{"formula": "ordered AlP0.6Sb0.4", "sg": "R3m", "xc": "r²SCAN", "formation energy [eV atom⁻¹]": -0.47}
{"formula": "Sr2PtPd", "sg": "Fm-3m", "xc": "r²SCAN", "DOS within ~0.2 eV of EF [states/eV per atom]": 0.142, "Voigt–Reuss–Hill shear modulus [GPa]": 24.44, "modulus of elasticity (Hill average) [GPa]": 63.93, "elastic tensor component C11 [GPa]": 88.35, "elastic tensor component C12 [GPa]": 39.06, "elastic tensor component C44 [GPa]": 24.30}
{"formula": "ordered BeMg0.5Hg0.5Se2", "sg": "I-4", "xc": "r²SCAN", "total (electronic + ionic) dielectric constant": 10.5}
{"formula": "KAgO2", "sg": "C2/m", "xc": "HSE06", "cell volume per atom [Å³/atom]": 16.7}
{"formula": "CeAu2Al", "sg": "Fm-3m", "xc": "GGA-PBEsol", "remark": "doubtful: the average over energy may be far from the value at the Fermi level itself, and can even change the other way", "DOS within ~0.2 eV of EF [states/eV per atom]": 1.455}
{"formula": "Li4SO3H4", "sg": "Pm", "xc": "GGA-PBEsol", "calculated band gap Eg [eV]": 3.60}
{"formula": "FeCoNi2", "sg": "P4/mmm", "case": "+1% biaxial strain parallel to (001)", "xc": "HSE06", "calculated band gap Eg [eV]": 0.00}
{"formula": "SrCa2Ga4", "sg": "Immm", "xc": "PET-OMAD-S (machine-learned potential)", "cell volume per atom [Å³/atom]": 25.2}
{"formula": "ScBiO3", "sg": "Cc", "xc": "HISS+SOC", "calculated band gap Eg [eV]": 3.97}
{"formula": "ordered Mg0.5Cd0.5S0.5Te0.5", "sg": "R3m", "xc": "GGA-PBEsol", "Voigt–Reuss–Hill shear modulus [GPa]": 14.95, "modulus of elasticity (Hill average) [GPa]": 40.41, "elastic tensor component C11 [GPa]": 72.11, "elastic tensor component C12 [GPa]": 35.20, "elastic tensor component C13 [GPa]": 30.05}
{"formula": "Cs3Sc2AlSb3H3", "sg": "R3", "xc": "HISS+SOC", "remark": "doubtful", "harmonic mean of the directional hole effective masses [m0]": 1.609}
{"formula": "Nb5Cr", "sg": "Cmmm", "case": "P = 20 GPa", "xc": "r²SCAN", "lowest optical phonon frequency at Γ (imaginary shown as negative) [cm-1]": 132.5}
{"formula": "MgCdZn4O6", "sg": "P3m1", "xc": "PET-OMAD-S (machine-learned potential)", "elastic tensor component C44 [GPa]": 28.43, "Hill-averaged Poisson ratio": 0.380, "polycrystalline longitudinal sound velocity [km s⁻¹]": 5.646, "polycrystalline shear wave velocity [km s⁻¹]": 2.487, "Debye temperature (elastic) [K]": 360.4}
{"formula": "TlCdRhI6", "sg": "P312", "xc": "GGA-PBEsol", "harmonic mean of the directional hole effective masses [m0]": 0.826, "Voigt–Reuss–Hill shear modulus [GPa]": 6.39, "modulus of elasticity (Hill average) [GPa]": 17.12, "elastic tensor component C11 [GPa]": 34.27, "elastic tensor component C12 [GPa]": 20.15}
{"formula": "ordered Sn0.2Ge0.8S0.2Se0.8", "sg": "R3m", "case": "-2% [0001] uniaxial strain", "xc": "SevenNet-l3i5 (machine-learned potential)", "lowest optical phonon frequency at Γ (imaginary shown as negative) [cm-1]": 33.40}
{"formula": "ScPtPdIn", "sg": "F-43m", "case": "-2.4% biaxial strain in the (111) plane", "xc": "mBEEF", "DOS within ~0.2 eV of EF [states/eV per atom]": 0.433, "mean magnitude of the group velocity on the Fermi surface [10⁵ m/s]": 7.150, "strain energy Es [meV per atom]": 17.00, "direction-averaged in-plane stress σip (positive for tension) [GPa]": -6.556}